ordered Ba2Sn0.5Ge0.5Bi2 (Cm) by PET-OMat-S+D3(BJ) (machine-learned potential) → formation energy -0.7 eV per atom
ScInGaN3 (P-3m1), point defect Ti_Sc, 1-in-8 replacement by r²SCAN (remark: doubtful: the moment doesn't fit the electron count, so bands are partly filled on this k-mesh) → net spin moment of the cell 0.812 μB, largest spin moment on one atom 0.528 μB
Zr3NbC2N2 (R-3m), (11-20)-oriented surface, 8.1 Å thick layer by r2SCAN+SOC → theoretical band gap 0.0 eV
HfTa2N (P4/nmm), point defect Mo_Hf, 1-in-8 replacement by HSE06 → substitution energy 2.5 eV
Rb4Hg2O (C2/m), (010)-oriented surface, 4.2 Å thick layer by HSE06 → theoretical band gap 0.0 eV
RuAgCuO4 (Imma), point defect Ir_Ru, 1-in-4 replacement by TM → density of states within about 0.4 eV of the Fermi level 0.410 states/eV per atom, spin polarisation near the Fermi level -12.33 %, net spin moment of the cell 6.11 μB, largest spin moment on one atom 1.580 μB
HfZr2Ti2N5 (I4mm) by SevenNet-l3i5 (machine-learned potential) → volume 11 Å³ per atom
Ti5TaN6 (C2/m), (010)-oriented surface, 13.5 Å thick layer by r2SCAN+D3(BJ)-ATM+SOC → work function 3.1 eV
Nb4Ru4CN3 (I4mm) by GAM → theoretical band gap 0.0 eV
Zr3S2Se4 (C2/m) by SevenNet-0+D3(BJ) (machine-learned potential) → volume 24 Å³ per atom
ordered Sc0.25In0.25Al0.5N (C2/m) by PET-OMat-S (machine-learned potential) → shear modulus (Hill average) 132.1 GPa, Young's modulus (Hill average) 324.6 GPa, Poisson's ratio (Hill average) 0.228, longitudinal speed of sound in a polycrystal 8.314 km/s, transverse speed of sound in a polycrystal 4.933 km/s, elastic Debye temperature 747.2 K
W2STe3 (P-3m1), Nb substituting for W (next to 6 Te), 25% Nb by r²SCAN → net spin moment of the cell 0.961 μB, largest spin moment on one atom 0.507 μB